{"compound": "CrMn2Pt", "space_group": "P4/mmm", "method": "r2SCAN", "DOS at the Fermi level [per eV per atom]": 0.34}